Simulation summary

* In4 S2 Se1 Te1, freestanding sheet, -2% in-plane uniaxial strain perpendicular to the shortest lattice vector: GLLB-SC m_h* (harmonic average over directions) 0.299 m_0
* Na2PtO6 (R-3): DFT-PBE (remark: doubtful) m_h* (harmonic average over directions) 2.436 m_0
* C2 Ca1 Cd1 O6 (R-3), biaxial ε_∥ = +1.5%, (10-10) plane: DFT-PBEsol m_h* (harmonic average over directions) 1.892 m_0, E_strained − E_unstrained 1.619 meV atom⁻¹, average in-plane stress (σ_xx + σ_yy)/2 (tensile > 0) 1.717 GPa
* LiAlSe2 (R-3m): mBJ m_h* (harmonic average over directions) 0.547 m_0